* Ti5Ni3 (space group Im-3m): DFT (PBEsol) (remark: doubtful: the average over energy may be far from the value at the Fermi level itself, and can even change the other way) near-Fermi-level density of states (DOS, window half-width ≈ 0.4 eV) 1.472 states/eV per atom
* Co2Pt5Ni5 (space group C2/m), neutral nitrogen interstitial defect, 36-atom cell: optB88-vdW near-Fermi-level density of states (DOS, window half-width ≈ 0.4 eV) 1.346 states/eV per atom, spin polarization around the Fermi energy -39.07 %, largest on-site spin moment 1.830 Bohr magnetons
* TiHf2TaSe8 (space group P2/m), antimony incorporated on the selenium sublattice (site 2 of 4), 1 in 16: r2SCAN+D3(BJ) substitution energy E_sub 1.7 eV
* calcium pyrovanadate (Ca2V2O7) (space group C2/m), (1 1 0)-oriented surface, 11.2 Å film: PBEsol+U ionisation energy 6.4 eV
* AgCu2(0001) slab (space group P3112), 13.0 Å film: DFT (PBEsol) E_surf 1.3 J m⁻²
* Rb4K4Ag4As3P (space group Cm): DFT (PBEsol) excess enthalpy over a mechanical mixture of P21/m RbKAgP and P21/m RbKAgAs 0.575 meV/atom
* Mg2Zn3Se2Te3(11-20) slab (space group R3m), 4.3 Å film: DFT (PBEsol) ionisation energy 5.5 eV
* SrMg5S6 (space group C2/m): GLLB-SC (remark: doubtful) electron effective mass 0.56 m₀
* Nb2Mo3Se10 (space group Cm), 2D form, 1 layer: HSEsol calculated band-gap energy 0.5 eV
* Ni3Si4(11-20) slab (space group R-3m), 9.0 Å film: r2SCAN meta-GGA work function φ 4.9 eV
* ordered Hf2Se0.5S0.5 (space group Amm2): r2SCAN meta-GGA a-axis length 11.99 Å, b lattice parameter 3.406 Å, c 5.911 Å, ρ 11.35 g/cc, average nearest-neighbor distance 2.691 Å, mean bond length at the Se site for 6-fold coordination 2.741 Å
* MgYHgTl(1 1 0) slab (space group F-43m), 12.7 Å film: HSE06 hybrid DFT calculated band-gap energy 0.0 eV
* Co2NiCu (space group I-4m2): EAM (force field) elastic stiffness constant C44 105.7 GPa, Poisson's ratio (Voigt–Reuss–Hill average) 0.319, polycrystalline longitudinal sound velocity 5.391 km s⁻¹, polycrystalline transverse sound velocity 2.780 km s⁻¹, Debye temperature ΘD from the average sound velocity 413.9 K
* CsMnTe2 (space group P-1): r2SCAN+rVV10 largest on-site spin moment 4.051 Bohr magnetons
* ordered Ga0.5Al0.5Bi (space group R3m), neutral gallium vacancy, 28-atom cell: HSE06 hybrid DFT near-Fermi-level density of states (DOS, window half-width ≈ 0.4 eV) 0.279 states/eV per atom
* Mg2Pt6B (space group Fm-3m), neutral magnesium vacancy, 36-atom cell: r2SCAN meta-GGA average outward displacement of the defect's nearest neighbors -0.014 Å, maximum host-atom displacement Δr_max 0.034 Å
* RhPt4Pd7 (space group P-3m1), Zn substituting for Pd (site 4 of 4), 14.3% Zn: r2SCAN meta-GGA near-Fermi-level density of states (DOS, window half-width ≈ 0.4 eV) 1.317 states/eV per atom
* Cs5CuAs2 (space group R-3m), Ba substituting for Cs (14-fold site), 1 in 20: DD-RSH-CAM calculated ε(lowest unoccupied) − ε(highest occupied) 0.694 eV, total magnetization of the cell 1 Bohr magnetons, largest on-site spin moment 0.061 Bohr magnetons
* Ca3MnNiO6 (space group R-3c), neutral nickel vacancy, 44-atom cell: HSEsol (remark: not the ground state) calculated max. energy gap near EF 3.096 eV, calculated ε(lowest unoccupied) − ε(highest occupied) 0.142 eV, total magnetization of the cell 16 Bohr magnetons, largest on-site spin moment 2.696 Bohr magnetons
* YScCSe(11-20) slab (space group R3m), 7.1 Å film: HISS ionisation energy 4.4 eV
* Cu7Zn2 (space group P-62m): MACE-MPA-0 (machine-learned potential) (remark: without LO-TO splitting) highest Γ-point phonon frequency 227 cm^-1
* WTi3Mo2C6 (space group C2/m): DFT (PBEsol) near-Fermi-level density of states (DOS, window half-width ≈ 0.4 eV) 0.331 states/eV per atom
* YRuZn2 (space group I4/mmm), neutral ruthenium vacancy, 32-atom cell, from the pure elements: WC (remark: doubtful: it includes the strain energy of another functional's geometry) E_f 1.5 eV
* La3Cu2Sn2 (space group Immm), (100) surface, 10.9 Å film: HSE06 hybrid DFT calculated band-gap energy 0.0 eV
* Sc4FeRh3(1 0 0) slab (space group I4/mmm), 4.5 Å film: DFT (PBEsol) average nearest-neighbor distance 2.579 Å, film thickness t from the outermost nuclear positions 2.452 Å, shortest interatomic distance 2.565 Å
* CaAl2Se4 (space group I422): HSE06 hybrid DFT a-axis length 7.582 Å, c 6.168 Å, ρ 3.839 g/cc, average nearest-neighbor distance 2.511 Å, shortest interatomic distance 2.395 Å
* SrInP (space group Pnma): PET-MAD-S 1.6 (machine-learned potential) volume 28 A^3/atom
* ScCu4Sn (space group F-43m), Co substituting for Cu, 1 in 16: r2SCAN meta-GGA near-Fermi-level density of states (DOS, window half-width ≈ 0.4 eV) 0.455 states/eV per atom
* ordered Hf0.5Ti0.5Te2 (space group P2/m): rVV10 volume 30 A^3/atom
* Ru5Pt3Al8 (space group Pm-3m): LAK 193 nm refractive index 2.375, optical extinction coefficient at a wavelength of 193 nm 1.431
* Ti5MoZn4 (space group P4/mmm), (110) surface, 8.9 Å film: HISS near-Fermi-level density of states (DOS, window half-width ≈ 0.2 eV) 0.573 states/eV per atom
* Nb6WZn (space group I4/mmm), gallium incorporated on the zinc sublattice, 1 in 4: r2SCAN+SOC near-Fermi-level density of states (DOS, window half-width ≈ 0.4 eV) 0.948 states/eV per atom